## CH3NCH2 adsorbed on Mo(321)
rev-vdW-DF2 results
remark: this method missed its lab check
adsorption energy (negative if bound): -2.66 eV
formation energy (against CH4(g), NH3(g) and H2(g)): 0.45 eV

## α-quartz SiO2(0001) with 9.7 geminal silanols per nm², following F-for-OH substitution at 3.5 per nm², removal of one surface atom as SiF4(g), 1.44 nm² cell
RPBE//r2SCAN+rVV10 results
remark: not checked against measurements; an upper bound
removal energy (at the easiest site found, with any ligands taken from the surface): 6.81 eV

## monoclinic zirconium oxide, Cd_Zr center, charge 0, atom: Cd with 6 O at 2.15 to 2.43 Å, part of the defect
r2SCAN ΔSCF results
remark: such values missed their lab check, which had only other elements
core-level Cd 3d binding-energy shift (relative to Cd on Zr's site at charge -2): 0.60 eV
initial-state part of the Cd 3d shift (relative to Cd on Zr's site at charge -2): 0.67 eV
final-state (screening) part of the Cd 3d shift (relative to Cd on Zr's site at charge -2): -0.07 eV

## amorphous InGaZnO4, In atom (bonded to 6 O; 2.68 Å from the defect) at interstitial H (charge -1; as a hydroxyl; nearest metals Ga at 2.5 Å, Ga at 2.7 Å, In at 2.7 Å, Zn at 2.7 Å and Ga at 2.8 Å)
HSE06 on r2SCAN geometries results
remark: such values missed their lab check, which had only other elements; a learned potential made the glass; it may ionize in a larger cell; metals trap two of the electrons, and in HSE06 such forms are almost never as stable as charge +1; includes a lasting rearrangement of the glass
quadrupole coupling C_Q of ¹¹⁵In: 148 MHz

## amorphous In-Ga-Zn oxide (In:Ga:Zn = 1:3:6), O atom (bonded to 1 Ga and 3 Zn; 2.58 Å from the defect) at an O vacancy holding two H (charge +2; as one H on metal and a hydroxyl; the missing O was bonded to 1 Ga and 3 Zn; nearest metals Ga at 1.8 Å, Zn at 2.1 Å, Zn at 2.3 Å, Zn at 2.8 Å and Zn at 3.3 Å)
LAK on r2SCAN geometries results
remark: such values missed their lab check; a learned potential made the glass; the structure isn't a minimum in HSE06
quadrupole coupling C_Q of ¹⁷O: 3.68 MHz

## bare hexagonal La2O3(0001), C atom (in C2H6N; bonded to 3 H and N) of the adsorbed product of the step SiMe3(NMe2) → SiMe3* + NMe2*, coverage 0.83 per nm²
r2SCAN ΔSCF on r2SCAN+rVV10 geometries results
remark: its lab check passed, but had no case like this; the product may have lower forms; a little less sure, as it converged slowly
core-level C 1s binding energy (from the vacuum level of the adsorbate-free surface, calibrated to one measured line): 289.71 eV

## amorphous 2:1:1 indium-gallium-zinc oxide, O atom (neighbours In at 2.01 Å (which has 4 O), In at 2.09 Å (5 O), In at 2.12 Å (5 O)), defect-free, quenched sample 1
LAK ΔSCF on r2SCAN geometries results
remark: not checked against measurements; a learned potential made the glass
core-level O 1s binding-energy shift (relative to its element's mean in the defect-free film): -0.08 eV

## Pt in Fm-3m, free-standing 1.01 nm diameter [100] nanowire, 21 atoms per repeat, 300 K, current along the wire
r2SCAN on rescaled PBEsol geometries results
remark: not checked against measurements
ballistic conductance: 11.9 G₀
ballistic conductance per cross-sectional area: 1.13 ×10¹⁵ S/m²
ratio to the bulk's ballistic conductance per area: 0.548
ratio to the bulk's conductivity (at the same constant relaxation time): 0.323

## MoSe2/WSe2/MoSe2 trilayer with AbA CaC AbA stacking, sites lettered from the bottom, anions in capitals, strained to a common lattice
optB86b-vdW results
remark: not checked against measurements
spacing between the facing atomic planes of layers 1 and 2 (from the bottom): 3.180 Å
spacing between the facing atomic planes of layers 2 and 3 (from the bottom): 3.180 Å

## bare Ru(0001) surface, (2,4-dimethylpentadienyl)(ethylcyclopentadienyl)ruthenium adsorbed on a full inhibitor layer of butanethiol (bound by BuSH → C4H9S* + ½ H2; 5.7 per nm²), 1.57 nm² cell
optB88-vdW//r2SCAN+rVV10 results
remark: not checked against measurements
molecular adsorption energy (negative if bound): -0.70 eV

## gaseous MoF3(NH2), name: amidotrifluoromolybdenum
ωB97M-V without VV10//ωB97X-D3(BJ) results
remark: not checked against measurements
mean static electronic polarizability: 7.17 Å³

## wurtzite AlN alloyed with Sr and Ti at 4.17% and 4.17% of the cation sites, respectively, stress-free, one quasi-random Al44Sr2Ti2N48 cell
r2SCAN+rVV10 results
longitudinal sound speed along c at open circuit: 10.29 km/s